Computed values

We ran HSE06 on an interface-adjacent O vacancy for o-HfO<sub>2</sub>(100) on a-SiO<sub>2</sub> (5.0 Å into the amorphous SiO2 from interface 1, total charge 0, reaction: Si-Si + a free H atom → Si• + H-Si, or a bridge of H) (remark: one path at one site in one model; an end point may not be fully relaxed; may include a change elsewhere in the stack; more than one step, with one saddle converged; not checked against measurements) and found that its TS energy vs. the neutral site alone plus a free H atom is 0.09 eV.